FeNiB2 (Amm2) (+1.5% shear strain between [001] and [010]) was studied in vdW-DF2, where its DOS within ~0.2 eV of EF equals 0.374 states/eV per atom, its Fermi-surface average of vF equals 3.576 10⁵ m/s, its spin polarization near the Fermi level equals 12.59 % and its largest atomic spin magnetic moment equals 1.185 μ_B. BeLiAs (P4/nmm, No. 129) (-1% axial strain in the [100] direction) was studied in PBE0@PBE, where its computed Eg (direct) equals 2.566 eV. BiSbO4 (Cmmm, No. 65) (+0.8% axial strain in the [010] direction) was studied in DFT-PBE, where its frequency of the lowest Γ-point optical mode (negative values denote imaginary frequencies) equals 76.67 cm⁻¹ and its average high-frequency dielectric constant equals 6.410. Within DFT (LDA), AlGa2As2Sb (Imm2, No. 44) is found to have a bulk modulus K of 67 GPa. Within DFT-PBE, V4TiCN4 (P3m1) is found to have a mean atomic volume of 9 Å³/atom. ThRh (Cmcm) was studied in DFT (r2SCAN), where its formation energy equals -1.0 eV/atom. Experiment gives it a formation enthalpy of -232.6 kJ/mol (orthorhombic, 298 K). Within DFT-PBEsol, NbZr2TiSi4 (Pmmm, No. 47) ((001) biaxial strain, ε = -2.4%) is found to have a mean atomic volume of 16 Å³/atom. WMoN2 (P-6m2, No. 187) ((0001) biaxial strain, ε = +2%) was studied in DFT-PBEsol, where its DOS within ~0.2 eV of EF equals 0.537 states/eV per atom, its strain energy equals 16.48 meV atom⁻¹ and its average of the two in-plane principal stresses (tension taken as positive) equals 12.75 GPa.